Computed values

At the DFT-PBEsol level, the band of the O-H stretch of weakly hydrogen-bonded OH bonded to Si (the lower in wavenumber of 2 such; one mode per cell) at the reacting site before the step O-HfI3* + H2S → O-HfI2(SH)* + HI (earlier: HfI4 binds at O-H and loses I as HI) on SiO2(101) (α-cristobalite, 4.9 single silanols/nm²) (1.6 nm² surface cell) shows a mean length of the bonds involved in the stretch of 0.986 Å.
At the DFT-PBEsol level, the band of the Si-N stretch of NH2 bonded to Si (2 modes per cell) at the reacting site after the step N-H* + Mo(NtBu)2(NMe2)2 → N-Mo(NtBu)2(NMe2)* + HNMe2 on β-Si3N4(0001) functionalized with NH2 at 6.0/nm² and NH at 6.0/nm² (1.5 nm² surface cell) (remark: the product may have lower forms) shows a mean length of the bonds involved in the stretch of 1.727 Å.